Calculated properties

Compound	Symmetry	System	Theory	Remark	Result
InAl3STe5	Cm	at 4.5 GPa	r²SCAN	-	directionally averaged hole effective mass (harmonic mean) 0.762 m_e
C4Si	R3m, no. 160	-	GFN1-xTB (tight binding)	-	directionally averaged hole effective mass (harmonic mean) 0.939 m_e
HgZn4S3Se2	Imm2	-	r²SCAN	-	directionally averaged hole effective mass (harmonic mean) 0.355 m_e
Li4Hf2Se5S	Pm, no. 6	-	GGA-PBEsol	doubtful	directionally averaged hole effective mass (harmonic mean) 0.503 m_e
RbCdCl2Br	P4/mmm, no. 123	ε_[001] = +1%, uniaxial	LDA	-	directionally averaged hole effective mass (harmonic mean) 0.545 m_e
PbMgS2	P3m1, no. 156	at 4 gigapascals	optB86b-vdW	-	directionally averaged hole effective mass (harmonic mean) 0.578 m_e
Bi4SiSe8	F-43m	-	GGA-PBEsol	-	directionally averaged hole effective mass (harmonic mean) 0.616 m_e
Ca4TaNbO9	P3c1, no. 158	-	GGA-PBEsol	doubtful	directionally averaged hole effective mass (harmonic mean) 5.858 m_e
PbCu2GeO4	I222	-	GGA-PBEsol	-	directionally averaged hole effective mass (harmonic mean) 1.031 m_e
Hf2ZrTiO8	P-42m	-0.5% biaxial strain in the (001) plane	GGA-PBEsol	doubtful	directionally averaged hole effective mass (harmonic mean) 2.308 m_e
Be2Zn5S7	R3m, no. 160	under biaxial strain of +2% in the (0001) plane	PBEsol+D4	-	directionally averaged hole effective mass (harmonic mean) 0.525 m_e; energy relative to the unstrained structure 7.172 meV per atom; average in-plane stress (tensile positive) 3.202 GPa
BaSrZr2O6	Amm2, no. 38	(100) plane strained biaxially by +2%, remaining dimensions unchanged	mBJ	doubtful: the result may have an error that comes from the set-up or the analysis	directionally averaged hole effective mass (harmonic mean) 1.764 m_e
C10H4I2N4S4	P21/c	-	TM	-	directionally averaged hole effective mass (harmonic mean) 0.880 m_e
rhombohedral lanthanum aluminate	-	+3.6% shear deformation between [1-100] and [11-20]	LAK	-	directionally averaged hole effective mass (harmonic mean) 1.570 m_e; energy relative to the unstrained structure 5.583 meV per atom; τ 4.697 GPa
ScPO4 (scandium phosphate)	P6222, no. 180	-	r²SCAN	doubtful	directionally averaged hole effective mass (harmonic mean) 2.534 m_e
RhTeBr	P3m1, no. 156	-	r²SCAN+rVV10	doubtful	directionally averaged hole effective mass (harmonic mean) 1.556 m_e